Q: What does r2SCAN meta-GGA give for the 193Ir Mössbauer spectrum of orthorhombic Y$_3$IrIn (Fmmm, No. 69)?
A: The Ir quadrupole splitting is -0.59 mm/s, the main component V$_{zz}$ of the EFG tensor at Ir is -3.80 ×10²¹ V/m² and the Ir-site field-gradient asymmetry parameter is 0.30.

Q: What does HSE06 + spin-orbit coupling give for electrons in CaIn2P2 (P63/mmc)?
A: The Seebeck coefficient at 900 K and a carrier concentration of 1e+18 cm⁻³ is -639 uV/K, the Seebeck coefficient at 900 K and a carrier concentration of 1e+19 cm⁻³ is -447 uV/K, the Seebeck coefficient at 900 K and a carrier concentration of 1e+20 cm⁻³ is -266 uV/K and the Seebeck coefficient at 900 K and a carrier concentration of 1e+21 cm⁻³ is -128 uV/K.

Task: estimate the r2SCAN meta-GGA result for the 193Ir Mössbauer spectrum of monoclinic BaFe$_2$IrO$_6$(O$_2$) (C2/m, No. 12).
Answer: Ir quadrupole splitting -2.37 mm/s, main component V$_{zz}$ of the EFG tensor at Ir -14.2 ×10²¹ V/m² and Ir-site field-gradient asymmetry parameter 0.72

Task: estimate the r2SCAN meta-GGA result for tetragonal Ni$_2$IrSi (P4/mmm, No. 123).
Answer: Ir NQCC (absolute value) 446 MHz and highest-frequency Ir NQR line 223 MHz

Q: What does r2SCAN meta-GGA give for trigonal CsTlIrF$_6$ (P312, No. 149)?
A: The main component V$_{zz}$ of the EFG tensor at Cs is 0.26 ×10²¹ V/m², the Cs NQCC (absolute value) is 0.021 MHz and the highest-frequency Cs NQR line is 0.005 MHz.

Q: What does HSE06 hybrid DFT give for the point defect $\mathrm{H_{i}}$ in monoclinic Na$_2$Cu$_4$S$_3$ (C2/m, No. 12)?
A: The (−1/+1) transition level above the valence band is 0.19 eV and the (−1/+1) transition level below the conduction band is 0.59 eV.

Q: What does r2SCAN meta-GGA give for F migration by the vacancy mechanism in ZrSiO4 (I41/amd) (zircon-type, on O's site, paired with a vacancy of O, charge +1) (remark: only the highest hops were relaxed with spin polarisation)?
A: The barrier to migration along, but not necessarily only along, [0 1 0] is 4.12 eV.

Task: estimate the r2SCAN meta-GGA result for LaAuO3 (P21/m).
Answer: O rms displacement from equilibrium along a, ⟨u_a²⟩^(1/2), at 298 K 0.096 Å, root-mean-square displacement of oxygen atoms along b at 298 K 0.087 Å and rms displacement of O along c at 298 K 0.084 Å

Task: estimate the r2SCAN shifted to the HSE06 gap result for trigonal MgRhAsO$_6$ (P$\bar{3}$1c, No. 163).
Answer: ordinary index n$_o$ at 589 nm (E ⊥ c) 1.16 and refractive index n$_c$ at 589 nm 2.53

Q: What does r2SCAN meta-GGA give for hexagonal La$_3$FeIn$_3$Ge$_2$ (P$\bar{6}$2m, No. 189)?
A: The 5s-projected electron count per In site in the occupied bands is 1.1, the In 5s-band center vs. E$_F$ (occupied states) is -5.66 eV, the 5p-projected electron count per In site in the occupied bands is 2.0, the In 5p-band center vs. E$_F$ (occupied states) is -2.69 eV, the 4s-projected electron count per Ge site in the occupied bands is 1.3 and the Ge 4s-band center vs. E$_F$ (occupied states) is -8.30 eV.

Q: What does r2SCAN meta-GGA give for orthorhombic Fe$_6$Co$_5$Ir (Immm, No. 71)?
A: The main component V$_{zz}$ of the EFG tensor at Ir is 1.16 ×10²¹ V/m², the Ir-site field-gradient asymmetry parameter is 0.05, the Ir NQCC (absolute value) is 22.9 MHz and the highest-frequency Ir NQR line is 11.4 MHz.

Task: estimate the r2SCAN meta-GGA result for the 197Au Mössbauer spectrum of monoclinic HfPdAu (C2/m, No. 12).
Answer: Au quadrupole splitting -1.99 mm/s, main component V$_{zz}$ of the EFG tensor at Au -18.6 ×10²¹ V/m² and Au-site field-gradient asymmetry parameter 0.21

Q: What does r2SCAN + spin-orbit coupling give for tetragonal ScFeNiGe$_2$ (I$\bar{4}$m2, No. 119)?
A: The local orbital moment on Fe for spin quantisation along the c axis is 0.047 μB and the Fe orbital moment for magnetization along [110] is 0.067 μB.

Q: What does r2SCAN + spin-orbit coupling give for monoclinic NaMnP$_2$O$_7$ (P2$_1$, No. 4)?
A: The Mn orbital moment for magnetization along [1 0 0.93] is -0.018 μB and the m$_{orb}$(Mn) for M ∥ b is -0.012 μB.

Task: estimate the r2SCAN+rVV10 with HSE06 band edges result for a cubic bismuth stannate (110)/cubic ScPtSb(110) heterostructure (remark: this method missed its lab check).
Answer: CBM of Bi$_2$Sn$_2$O$_7$ relative to ScPtSb -0.64 eV

Task: estimate the r2SCAN+rVV10 result for triclinic CuPdS$_4$ (P$\bar{1}$, No. 2).
Answer: smallest sulfur–sulfur separation d$_{min}$ 2.05 Å, NN Cu–S separation 2.31 Å and NN Pd–S separation 2.33 Å

Q: What does r2SCAN with hybrid band edges give for a Si$_3$Ge channel with an a-Al$_{0.5}$Ca$_{0.5}$O$_{0.91}$N$_{0.23}$ dielectric (remark: a learned potential made the glass; this method failed its lab check)?
A: The conduction band offset (CBO, Al$_{0.5}$Ca$_{0.5}$O$_{0.91}$N$_{0.23}$ relative to Si$_3$Ge) is 1.662 eV.

Task: estimate the r2SCAN+rVV10 shifted to the HSE06 gap result for triclinic C$_{18}$H$_{32}$N$_8$O$_6$PtS$_4$ (P$\bar{1}$, No. 2).
Answer: refractive index at 589 nm 2.07 and direct optical absorption coefficient α at λ = 589 nm 32 per μm

Task: estimate the r2SCAN meta-GGA result for tetragonal ordered BeTe$_{0.5}$Se$_{0.5}$ (P$\bar{4}$m2, No. 115) (remark: signs depend on the cell's orientation).
Answer: ionic Pockels tensor component r$_{51}$^ion 0.87 pm/V and ionic Pockels tensor component r$_{13}$^ion 0.77 pm/V

Task: estimate the r2SCAN with HSE06 band edges result for W on Nb's site in B-Nb2O5 (C2/c) (in the growth that favours it most) (remark: further charges may be stable).
Answer: formation energy with the Fermi level at midgap -1.03 eV

Q: What does r2SCAN+rVV10 give for Fm-3m ZrN(100) on I23 Bi12GeO20(100)?
A: The interfacial dipole is -0.35 eV.

Task: estimate the r2SCAN with HSE06 band edges result for the point defect $\mathrm{N_{C}}$ in hexagonal ScAlCO (P6$_3$mc, No. 186) (in the growth environment that most promotes this defect) (remark: further charges may be stable).
Answer: energy of formation for net charge +1 with the electron chemical potential at the VBM -0.97 eV

Q: What does r2SCAN meta-GGA give for cubic In$_5$S$_8$ (F$\bar{4}$3m, No. 216)?
A: The elastic constant C$_{44}$ is 15.6 GPa.

Task: estimate the r2SCAN meta-GGA result for monoclinic KSbB$_2$O$_6$ (Cc, No. 9) (at a temperature of 300 K).
Answer: lattice thermal conductivity along the a axis 2.3 W/mK, lattice thermal conductivity along [010] 2.2 W/mK and lattice thermal conductivity κ$_l$ in the c direction 3.8 W/mK